We ran MS2 on Ta2O5 (C2/m) (at 9 GPa) and found that its computed band gap is 2.33 eV. In the lab, Ta2O5 (phase not stated) shows a band gap of 4.0 eV (n-type). When PtAu$_{2}$In (I-4m2, tetragonal) is calculated with WC, the computed band gap is 0.00 eV. We ran HISS+SOC on CaZn$_{3}$Ga (I4mm, tetragonal) (at the lattice parameters of SrZn$_{3}$Ga) and found that its computed band gap is 0.00 eV. We ran HSE06 on NiSnP (F-43m, cubic) and found that its computed band gap is 0.00 eV. We ran DD-r2SCANH on rock-salt magnesium selenide (Fm-3m, cubic) (-1.2% strain applied along the [001] axis) and found that its computed band gap is 3.20 eV. Measurements on unstrained MgSe (zincblende, F-43m) find a band gap of 4.0 eV. When Y$_{2}$TiNbGe$_{2}$ (P-4m2, tetragonal) is calculated with HSE06, the computed band gap is 0.00 eV. When HgGa$_{2}$Se$_{2}$ (C2/m, monoclinic) is calculated with mTASK, the computed band gap is 2.37 eV. When Cs2PoI6 (I4/m) (+3% biaxial strain in the (001) plane) is calculated with HSEsol, the computed band gap is 2.22 eV. We ran r2SCAN on Nb$_{4}$AuGaC$_{2}$ (P-6m2, hexagonal) and found that its computed band gap is 0.00 eV. We ran HSE06 on CsKWO$_{2}$F$_{4}$ (Cm, monoclinic) (under biaxial strain of +1.5% in the (001) plane) and found that its computed band gap is 4.68 eV. When bismuth selenobromide (P6$_{3}$mc, hexagonal) (under biaxial strain of +2.25% in the (0001) plane) is calculated with RS-DDH+SOC, the computed band gap is 1.15 eV. As measured, unstrained BiSeBr (Pnma) has an optical gap of 1.54 eV (light polarised E perpendicular to c). We ran LDA on ZnIn$_{3}$AsTe$_{4}$ (P1, triclinic) and found that its computed band gap is 0.59 eV. When K2Al2Se3Te (C2) (on the lattice of Ag2Al2Se3Te) is calculated with DD-r2SCANH, the computed band gap is 3.50 eV. When Ca2ZrSnN4 (P2/m) (at 2 GPa) is calculated with r2SCAN, the computed band gap is 1.48 eV. We ran HSE06 on MgSc$_{2}$Cd (Fm-3m, cubic) (at the lattice parameters of MgSc$_{2}$In) and found that its computed band gap is 0.00 eV. When TiCo$_{2}$P$_{2}$ (P-3m1, trigonal) is calculated with HSE06, the computed band gap is 0.00 eV.